Simulation summary

Compound  System  Functional  Remark  Stiffness coefficient C11 [GPa]  Stiffness coefficient C22 [GPa]  Stiffness coefficient C33 [GPa]  Stiffness coefficient C23 [GPa]  Stiffness coefficient C13 [GPa]  Stiffness coefficient C12 [GPa]
polar orthorhombic (Pca21) HfO2 with Na on 6.25% of the cation sites and compensating vacancies on 4.69% of the O sites  stress-free, one quasi-random Hf30Na2O61 cell, single domain, axis 1 the long one and 3 along the polarization as counted from fluorite  r²SCAN+rVV10  not checked against measurements  297  391  402  137  101  139